Simulation summary

r2SCAN gives Fe3V2Nb (P4/mmm) a resistivity times mean free path along worst axis of 16.5 ×10⁻¹⁶ Ω m² and a spin polarisation of current of 37 %. r2SCAN gives ZnAg2 (I4/mmm) a resistivity times mean free path along worst axis of 10.5 ×10⁻¹⁶ Ω m². r2SCAN gives Ni5MnS (P4/mmm) a resistivity times mean free path along worst axis of 34.2 ×10⁻¹⁶ Ω m². r2SCAN gives Pt2RhTa (I4/mmm) a resistivity times mean free path along worst axis of 18.3 ×10⁻¹⁶ Ω m². r2SCAN gives SnGa2AuSr (Imm2) a resistivity times mean free path along worst axis of 24.6 ×10⁻¹⁶ Ω m². r2SCAN predicts that GaNbPt2 (P63/mmc) has a resistivity times mean free path along worst axis of 24.8 ×10⁻¹⁶ Ω m². r2SCAN+rVV10 predicts that AuY2Te (Cmcm) has a resistivity times mean free path along worst axis of 96.0 ×10⁻¹⁶ Ω m². r2SCAN predicts that Ba2Ge2Si (C2/m) has a resistivity times mean free path along worst axis of 120 ×10⁻¹⁶ Ω m². r2SCAN predicts that Ga4PdBa (Pmma) has a resistivity times mean free path along worst axis of 22.7 ×10⁻¹⁶ Ω m². r2SCAN predicts that Pd3S2 (R32) has a resistivity times mean free path along worst axis of 22.6 ×10⁻¹⁶ Ω m². r2SCAN gives Zn2Mg5Ba (Immm) a resistivity times mean free path along worst axis of 18.6 ×10⁻¹⁶ Ω m². r2SCAN predicts that Al3Ni2Y (P6/mmm) has a resistivity times mean free path along worst axis of 20.7 ×10⁻¹⁶ Ω m². r2SCAN predicts that Pt4Fe3V (Pmma) has a resistivity times mean free path along worst axis of 17.4 ×10⁻¹⁶ Ω m² and a spin polarisation of current of 39 %. r2SCAN predicts that Ti4HfN4 (I4/m) has a resistivity times mean free path along worst axis of 13.5 ×10⁻¹⁶ Ω m². r2SCAN predicts that Ca3Ag2Sn (P4/mmm) has a resistivity times mean free path along worst axis of 30.9 ×10⁻¹⁶ Ω m². r2SCAN predicts that MgScLa6 (P4/mmm) has a resistivity times mean free path along worst axis of 23.7 ×10⁻¹⁶ Ω m².